aluminium nitride, Os dopant on an Al site, charge +2, spin 1/2, about Cs symmetry, nucleus: N with 3 Al at 1.95 to 1.96 Å and 1 Os at 2.01 Å, 2.01 Å from the atom with the most spin
functional: r²SCAN on HSE06 geometries
¹⁴N nuclear quadrupole coupling constant: 2.56 MHz
atomic spin population (Voronoi partitioning): 0.058 electrons